HSE06 predicts that Ba2LaPtO6 (Fm-3m) has a computed VBM–CBM gap of 0.5 eV.

r2SCAN+rVV10 and r2SCAN gives Cu2InGaTe4 (I-4) a polaron-renormalized hole effective mass of 0.45 m_0.

r2SCAN+SOC predicts that ScTi2Mn9 (R-3m) has an orbital moment μ_L of Sc for spins parallel to the c axis of -0.007 μ_B, an orbital moment μ_L of Ti for spins parallel to the c axis of -0.011 μ_B, a scandium orbital moment m_orb for S ∥ a of -0.005 μ_B and a titanium orbital moment m_orb for S ∥ a of -0.017 μ_B.

r²SCAN predicts that Ca3Au2 (P4/mbm) has a gold electric field gradient (V_zz) of -8.94 ×10²¹ V/m², a quadrupole asymmetry parameter for gold of 0.79, an absolute value of eQV_zz/h at the gold nucleus of 118 MHz and a max. NQR freq. (Au) of 65.0 MHz.

r²SCAN predicts that C15 YIr2 has an iridium electric field gradient (V_zz) of -21.8 ×10²¹ V/m², a quadrupole asymmetry parameter for iridium of 0.00, an absolute value of eQV_zz/h at the iridium nucleus of 430 MHz and a max. NQR freq. (Ir) of 215 MHz.

r2SCAN+SOC predicts that La2FeRuSi2 (P-4m2) has an orbital moment μ_L of Fe for spins parallel to the c axis of 0.022 μ_B and an iron orbital moment m_orb for S ∥ a of 0.049 μ_B.

r²SCAN gives MnAl2AsO8 (Cmmm) a spin wave stiffness D of 107 meV Å² and an exchange stiffness parameter of 0.92 pJ/m.

r2SCAN with HSE06 band edges predicts that a S substitutional on F in Ba2WO3F4 (Cc) (4a site, fractional coordinates 0.46, 0.17, 0.19, growth limit where the defect forms most readily) has a formation energy for E_F in the middle of the band gap of 1.80 eV.